Computed values

[r2SCAN meta-GGA] Zr6AlAs2(10-10) surface in P-62m, 19.0 Å film: density of states within about 0.2 eV of the Fermi level = 0.690 states/eV per atom
[HSE06 hybrid DFT] Ag9Cu(110) surface in P4/m, 13.5 Å film: density of states within about 0.2 eV of the Fermi level = 0.245 states/eV per atom
[vdW-DF-C09] Y2RuF2(100) surface in I4/mmm, 7.0 Å film: density of states within about 0.2 eV of the Fermi level = 0.184 states/eV per atom
[HSE12s] Nb2CSe2 in R-3m, 2D form, 2 layers: density of states within about 0.2 eV of the Fermi level = 0.198 states/eV per atom
[MS-PBEl] Ni3AsS(110) surface in Pmc21, 9.5 Å film: density of states within about 0.2 eV of the Fermi level = 0.718 states/eV per atom
[HSE06 hybrid DFT] NbPd7(100) surface in I4/mmm, 5.9 Å film: density of states within about 0.2 eV of the Fermi level = 0.474 states/eV per atom
[r²SCAN+rVV10] Ti3Fe2Pd(110) surface in P4/mmm, 4.1 Å film: density of states within about 0.2 eV of the Fermi level = 0.860 states/eV per atom
[DFT (PBEsol)] La3Ag2Zn in P4/mmm: density of states within about 0.2 eV of the Fermi level = 1.040 states/eV per atom